p(2×2) asymmetric-dimer reconstruction of clean Si(100), Ge atom (in Cl2Ge; bonded to 2 Cl, and to Si of the surface) of reacted GeCl4 (split into Cl2Ge (on Si) and 2 × Cl (on Si)), coverage 0.85 per nm² by r²SCAN+rVV10 (remark: other products may be lower) → Ge-Cl bond length (min) 2.47 Å, length of the longest germanium–chlorine bond 2.54 Å, adsorbate–surface Ge–Si bond length 2.49 Å, height along the surface normal, measured from the adsorbate-free slab's topmost heavy atom 2.1 Å